Q: What does MACE-MPA-0 (machine-learned potential) give for the zirconium niobium vanadium nitride ZrNbVN3 (Imm2) (-2.4% isotropic strain within the (001) plane)?
A: The strain energy is 15.13 meV per atom and the mean in-plane stress σ∥ (positive = tensile) is -9.771 GPa.

Task: estimate the PBEsol result for SrSnO3 (Imma) (+3.6% uniaxial strain along [010]).
Answer: electron effective mass m* 0.35 m_e

Q: What does r2SCAN give for W2RhNi8 intermetallic (C2/m)?
A: The enthalpy of formation is -0.04 eV/atom.

Q: What does PBEsol+DMFT give for Co3N (P6322) (-1.5% biaxial strain in the (11-20) plane, other dimensions held)?
A: The max. long-lived d moment (PM state) is 0.465 μ_B, the max. d-shell μ_inst is 1.536 μ_B and the quasiparticle mass renormalization is 1.949.

When TiRh (phase not stated) is measured, the density is 8.31 g/cm³.
Q: What does r2SCAN give for TiRh intermetallic (P4/mmm)?
A: The calculated density is 8.458 g cm⁻³, the mean nearest-neighbor separation is 2.682 Å and the average distance from the Rh site to its 8 nearest neighbors is 2.682 Å.

Q: What does HSE06 give for the lithium cerium ruthenium oxide LiCe2RuO6 (C2/m)?
A: The maximum local spin moment is 0.919 μ_B.

Task: estimate the SCAN+rVV10 result for the calcium gold arsenide CaAuAs (P-6m2).
Answer: atomic volume 22.1 Å^3/atom

Q: What does HSEsol give for the nickel lead germanide Ni5PbGe (P4/mmm)?
A: The elastic stiffness c33 is 261.7 GPa, the elastic stiffness c44 is 85.22 GPa, the Poisson's ratio (Voigt–Reuss–Hill average) is 0.323, the polycrystalline longitudinal elastic wave velocity vl is 5.122 km/s, the polycrystalline transverse sound velocity is 2.621 km/s and the elastic Debye temperature θD is 374.5 K.

Task: estimate the HSEsol result for the calcium indium telluride CaIn2Te4 (I422) (-4.5% isotropic strain within the (001) plane).
Answer: calculated band-gap energy 1.10 eV

Task: estimate the HSE06 result for the manganese platinum antimonide MnPt2Sb (I4/mmm).
Answer: density of states within about 0.2 eV of the Fermi energy 0.334 states/eV per atom, spin polarization near EF -13.25 % and maximum local spin moment 4.200 μ_B

Task: estimate the r2SCAN result for the tin titanium selenide SnTiSe4 (C2) (remark: doubtful: it includes the strain energy of another functional's geometry).
Answer: enthalpy of formation -0.80 eV/atom

Task: estimate the PBEsol result for Ag8Pb (I4/mmm).
Answer: atomic volume 17.8 Å^3/atom

Task: estimate the PBEsol result for FePdNi (I4mm).
Answer: atomic volume 12.2 Å^3/atom

Task: estimate the r2SCAN result for the lead cadmium tin telluride Pb3CdSnTe5 (R3m) (R3m ordering, 21% unlike pairs).
Answer: energy relative to the R3m ordering with 29% unlike pairs 1.060 meV per atom

Task: estimate the PBEsol result for the cadmium zirconium nitride CdZrN2 (P3m1).
Answer: bulk modulus 176 GPa

Task: estimate the optPBE-vdW result for B2 cadmium oxide.
Answer: density of states within about 0.2 eV of the Fermi energy 0.417 states/eV per atom and average Fermi velocity 1.399 10⁵ m/s

Q: What does DD-r2SCANH give for C10H8N2O2 (P21/c)?
A: The calculated band-gap energy is 5.41 eV.

Task: estimate the PBEsol result for the scandium gallium magnesium oxide ScGaMgO4 (R3m).
Answer: enthalpy of formation -2.79 eV/atom

Task: estimate the r2SCAN result for the zirconium gallium cadmium carbide Zr4GaCdC2 (P-6m2).
Answer: enthalpy of formation -0.77 eV/atom

Q: What does PBEsol give for ordered Zr0.8Ti0.2Se (C2/m)?
A: The calculated band-gap energy is 0.00 eV.

Task: estimate the PBEsol+DMFT result for MnCaAsH (P4/nmm) (at 10 GPa).
Answer: max. long-lived d moment (PM state) 1.850 μ_B and max. d-shell μ_inst 2.573 μ_B

Task: estimate the r2SCAN result for SnPb2MgTe3S (Pm).
Answer: calculated density 6.567 g cm⁻³, mean nearest-neighbor separation 2.875 Å, unit cell dimension a 7.714 Å, unit cell dimension b 4.343 Å, unit-cell parameter c 7.859 Å and angle between the a and c axes of the conventional cell 111.0 degrees

Q: What does rVV10 give for C6H9N3S2 (P2_1) (-3% isotropic strain within the (001) plane)?
A: The maximum first-shell bond length around carbon is 1.686 Å and the εzz (z normal to the (001) plane) is 0.166 %.

Task: estimate the vdW-DF-cx result for Au5Cu3 intermetallic (I4mm).
Answer: density of states within about 0.2 eV of the Fermi energy 0.277 states/eV per atom